formula & space group & system & method & result \\
\hline
CrPt$_{2}$Al & P4/mmm & - & DFT-r2SCAN & elastic stiffness coefficient c$_{13}$ 167.2 GPa; elastic stiffness coefficient c$_{33}$ 268.9 GPa; elastic stiffness coefficient c$_{44}$ 107.8 GPa; largest atomic spin magnetic moment 3.531 Bohr magnetons; isotropic Poisson ratio (VRH) 0.312 \\
Zr$_{2}$NbAg & - & (110)-cut slab, ~7 Å thick, outermost Ag replaced by Li & rMS-RPBEl & electron work function 3.9 eV \\
(10$\bar{1}$0) TiCoAl surface & P6$_{3}$/mmc & 3.6 Å slab & DFT-PBEsol & N(E) within ~0.2 eV of E$_{F}$ 1.170 states/eV per atom \\
(010) YCuO$_{3}$ surface & Pbcm & 18.2 Å slab & DFT-HSE06 & conduction band minimum below the vacuum level 4.4 eV \\
Sc$_{5}$GaN$_{6}$ & C2/m & point defect V$_\text{Sc}^{×}$ (site 1 of 3), 36-atom supercell, referenced to the pure elements & DFT-r2SCAN & defect formation enthalpy ΔH$_{f}$ 10.0 eV \\
(100) BaAg$_{2}$Zn$_{2}$ surface & I4/mmm & 9.4 Å slab & DFT-r2SCAN & N(E) within ~0.2 eV of E$_{F}$ 0.433 states/eV per atom \\
MgRh2In & Fm-3m & - & DFT-r2SCAN & N(E) within ~0.4 eV of E$_{F}$ 0.327 states/eV per atom \\
Mg$_{3}$HfIn$_{4}$ & C2/m & point defect Sn$_\text{In}$, site fraction 1/16 & N12 & N(E) within ~0.4 eV of E$_{F}$ 0.475 states/eV per atom \\